First-principles data

At the RPBE//r²SCAN+rVV10 level, the reaction Ni* + 2 HCl(g) + 2 NMe3(g) → Ni vacancy holding 2 H + NiCl2(NMe3)2(g) at a top Ni atom (originally bonded to 5 O) on bare NiO(100) surface (1.38 nm² slab cell) (remark: not checked against measurements) shows an overall reaction energy per atom removed of -1.23 eV.
At the HISS level, a substitutional nitrogen impurity (N_O) in low-density (4.75 g cm⁻³) amorphous InGaZnO4 (on a host O site, original nearest neighbours Ga (1.83 Å), Ga (1.85 Å) and Zn (1.90 Å)) (remark: a learned potential made the glass; not checked against measurements, and a related check on crystals missed; one site in one model) shows a V_O filling energy per ½N2 (charge 0 vacant, -1 occupied, ε_F at the CBM, negative if energy is released) of 0.15 eV and a V_O filling energy per ½N2 (charge +2 vacant, -1 occupied, ε_F at the CBM, negative if energy is released) of -1.24 eV.
According to r²SCAN+rVV10, the removal of one surface atom as SnCl4(g) on Cl-substituted rutile SnO2(110) (initially bare, 2.3 O/nm² replaced, 2 Cl per O) (1.29 nm² slab cell) (remark: not checked against measurements; an upper bound; sensitive to the slab's thickness) has a ΔE_removal at the most favorable site found, with any ligands drawn from the surface of 9.14 eV.
At the HSE06 on r²SCAN+rVV10 geometries level, wurtzite GaN alloyed with Zn and Nb at 16.7% and 8.33% of the cation sites, respectively (cell relaxed to zero stress, single Ga36Zn8Nb4N48 SQS, all units switched together via the layered hexagonal phase) (remark: not checked against measurements) shows a polarisation switching barrier of 371.0 meV per formula unit.
According to PBEsol ΔSCF on r²SCAN+rVV10 geometries, a surface Co atom (bonded to H and 7 Si; 0.6 Å below the adsorbate-free surface's top heavy atom) beside reacted H2Se (split into HSe (on Co and Si) and H (on Co)) on adsorbate-free CoSi2(111) cut to expose an intact Si-Co-Si sandwich layer (surface coverage 0.91 nm⁻²) (remark: its lab check passed, but had no case like this; other products may be lower) has a XPS chemical shift of Co 2p3/2 from the substrate component of 0.01 eV.
At the r²SCAN+rVV10//rev-vdW-DF2 level, the dissociation of adsorbed WBr2 into adsorbed WBr and Br on W(110) (remark: this method puts whole depositions too far uphill) shows a reaction energy relative to isolated adsorbed species, without coadsorbate interactions of -0.11 eV.
At the r²SCAN + SOC level, Cu2La (space group P6/mmm) (DFT-r2SCAN optimised crystal structure) shows a ballistic-limit conductance per cross-sectional area, current crossing the (0001) plane of 0.508 ×10¹⁵ S/m², a ballistic-limit conductance per cross-sectional area, current crossing the (10-10) plane of 0.689 ×10¹⁵ S/m², a ballistic-limit conductance per cross-sectional area, current crossing the (11-20) plane of 0.714 ×10¹⁵ S/m² and a ballistic-limit conductance per cross-sectional area, current crossing the (10-11) plane of 0.645 ×10¹⁵ S/m².
At the DD-r²SCAN level, Co on Si's site in diamond cubic Si (space group Fd-3m) (net spin 2 μB at charge -1 and 3 μB at charge -2) (remark: such values missed their lab check) shows an emission bandwidth at 0 K for hole capture by a center of charge -2 of 0.11 eV.